According to v2-sregTM, orthorhombic Nb2Fe3Pt3 in Pmmm has a net magnetic moment of 0.5 μB/atom.
At the HSE06 level, tetragonal EuLiTeF in P4/nmm shows a net magnetic moment of 1.8 μB/atom.
At the optB86b-vdW level, orthorhombic BaMg2Co in Cmcm shows a net magnetic moment of 0.0 μB/atom.
According to MS0, Ti2Fe2Ni2GaAl in P-4m2 has a net magnetic moment of 0.2 μB/atom.
At the PBEsol level, TiCrMo2C2N2 in P3m1 (1 + 1 superlattice) shows a net magnetic moment of 0.1 μB/atom.
According to PBEsol, tetragonal FeNiAu2 in P4mm has a net magnetic moment of 0.8 μB/atom.
According to r²SCAN, rhombohedral Cu3Ni3Li2 in R-3m (2/2 superlattice) has a net magnetic moment of 0.2 μB/atom.
According to PBEsol, rhombohedral Au2NiRhO4 in R-3m (1/1 superlattice) (remark: doubtful: two programs disagree under PBEsol) has a net magnetic moment of 0.1 μB/atom.
According to HLE17, trigonal Mo3MnSn2C2 in P3m1 has a net magnetic moment of 0.3 μB/atom.
At the PBEsol+SOC level, hexagonal GdCuSi in P63/mmc shows a net magnetic moment of 2.3 μB/atom. In experiments on GdCuSi (AlB2 type, P6/mmm), the saturation moment per atom is 2.3 μB.
According to LAK, Co3Ni in C2/m has a net magnetic moment of 1.6 μB/atom.
At the HSE06 level, rutile-type cobalt(II) fluoride shows a net magnetic moment of 1.0 μB/atom.
At the PBEsol level, orthorhombic GdErB3C2 in Amm2 (1/1 superlattice) shows a net magnetic moment of 1.4 μB/atom.
At the PBEsol+SOC level, tetragonal FeMoCoPt in P4/nmm (1/1 superlattice) shows a net magnetic moment of 0.9 μB/atom.
According to TM, tetragonal TaVMo2Mn2Ge2 in P-4m2 (1/1 superlattice) (remark: doubtful) has a net magnetic moment of 0.5 μB/atom.
At the LDA level, tetragonal MnCo2Al4 in P4/mmm (remark: not the ground state) shows a net magnetic moment of 0.2 μB/atom.
At the PBEsol level, orthorhombic PtPdNiGa in Pmmm shows a net magnetic moment of 0.1 μB/atom.
According to SCAN+rVV10, tetragonal CaMnSbH in P4/nmm (remark: not the ground state) has a net magnetic moment of 0.9 μB/atom.
According to LDA, trigonal HfVSe2S2 in P-3m1 (2/2 superlattice) has a net magnetic moment of 0.2 μB/atom.
According to TM, Ta2WFe in P4/mmm has a net magnetic moment of 0.2 μB/atom.
According to r²SCAN, orthorhombic MnPd2Si in Cmcm has a net magnetic moment of 1.1 μB/atom.
According to PBEsol, FeRuNi2Au4 in P4mm (1 + 1 superlattice) has a net magnetic moment of 0.4 μB/atom.
At the PBEsol+SOC level, zircon-type dysprosium arsenate shows a net magnetic moment of 0.8 μB/atom.
At the AM05 level, B19 TiAu martensite (remark: doubtful: the result may owe much to the strain of another method's geometry) shows a net magnetic moment of 0.3 μB/atom.
According to vdW-DF-cx, CoCuF4 in P-421m (2 + 2 superlattice) (remark: doubtful: the run may have ended in a false, metastable or unconverged electronic or spin state) has a net magnetic moment of 0.5 μB/atom.
According to PBEsol, tetragonal MnCu4ZnInGa in P4mm (2/2 superlattice) has a net magnetic moment of 0.4 μB/atom.
According to WC, tetragonal CrCoCuIn in P4/nmm (1/1 superlattice) has a net magnetic moment of 0.8 μB/atom.
At the PBEsol level, orthorhombic Na2ZnFeF6 in Amm2 (2/2 superlattice) shows a net magnetic moment of 0.4 μB/atom.
At the PBEsol+SOC level, trigonal vanadium ditelluride (VTe2) in P-3m1 shows a net magnetic moment of 0.4 μB/atom.
According to TM, monoclinic Ni6CuAu in P2/m (1/1 superlattice) has a net magnetic moment of 0.4 μB/atom.
According to MVS, B2 NdHg has a net magnetic moment of 1.9 μB/atom.
According to LDA, tetragonal Mn4Al2InGa in P4/mmm (1/1 superlattice) has a net magnetic moment of 1.3 μB/atom.